PBEsol on r2SCAN geometries run on dipalladium silicide (Pd2Si) (P-62m, hexagonal), Os interstitial migration (remark: not checked against measurements) finished: true interstitial energy above the ground-state configuration on a host lattice site = 0.25 eV